Computed values

Formula  Functional  Result
Gd3Si5 on Si(001)  r2SCAN  interfacial energy per unit area (γ_int) 1.15 J/m^2
ZnTe(001)–YAs interface  r2SCAN  interfacial energy per unit area (γ_int) 0.259 J/m^2
InAlP₂(001)–Pt₂Ge interface  r2SCAN  interfacial energy per unit area (γ_int) 0.416 J/m^2
ZnS(110)–ScSi interface  r2SCAN  interfacial energy per unit area (γ_int) -1.14 J/m^2
K on Ge(001)  r2SCAN  interfacial energy per unit area (γ_int) -0.107 J/m^2
Er on CdS(000-1)  r2SCAN  interfacial energy per unit area (γ_int) -4.59 J/m^2
InAlP₂(001)–Y₃Si₅ interface  r2SCAN  interfacial energy per unit area (γ_int) -0.322 J/m^2
ZnS(110)–Ag interface  r2SCAN  interfacial energy per unit area (γ_int) 1.04 J/m^2
Cd₂SeTe(110)–Y₃Si₅ interface  r2SCAN  interfacial energy per unit area (γ_int) -0.311 J/m^2
CoSi2 on BP(001)  r2SCAN  interfacial energy per unit area (γ_int) 1.45 J/m^2
Si(001)–Sr₅Si₃ interface  r2SCAN  interfacial energy per unit area (γ_int) 0.216 J/m^2
CdZnTe₂(110)–LaSi₂ interface  r2SCAN  interfacial energy per unit area (γ_int) -0.149 J/m^2
In₂AsP(110)–IrGe interface  r2SCAN  interfacial energy per unit area (γ_int) 0.720 J/m^2
ZnS(001)–Ti₅Ge₃ interface  r2SCAN  interfacial energy per unit area (γ_int) 0.0343 J/m^2
AlP(001)–Os interface  r2SCAN  interfacial energy per unit area (γ_int) 1.87 J/m^2
Si(110)–ZrSi₂ interface, with segregated Pt  r2SCAN  interfacial energy per unit area (γ_int) 0.630 J/m^2
InAlAs₂(001)–V₃Si interface  r2SCAN  interfacial energy per unit area (γ_int) 1.21 J/m^2
GaP(001)–Ti₂AlN interface  r2SCAN  interfacial energy per unit area (γ_int) -0.413 J/m^2
InAs(001)–Gd₃Si₅ interface  r2SCAN  interfacial energy per unit area (γ_int) -0.00717 J/m^2
GaAs(110)–PtSi interface  r2SCAN  interfacial energy per unit area (γ_int) 0.818 J/m^2
InAs(001)–Er₃Si₅ interface  r2SCAN  interfacial energy per unit area (γ_int) 0.160 J/m^2
BeTe(110)–Pt interface  r2SCAN  interfacial energy per unit area (γ_int) -0.535 J/m^2
SiGe(001)–Lu₃Si₅ interface  r2SCAN  interfacial energy per unit area (γ_int) 0.827 J/m^2
interphase boundary between Ag and Ir  r2SCAN  specific interface energy σ_int 1.07 J/m^2; W_sep 2.36 J/m^2